rhombohedral RbSnAs (R3m, #160) by rMS-RPBEl → CBM effective mass 0.09 m₀
tetragonal MgZr2Rh (P4mm, #99), +0.5% uniaxial strain along [110] by GGA-PBEsol (remark: without LO-TO splitting) → maximum zone-center phonon frequency (no LO-TO splitting) 284 cm⁻¹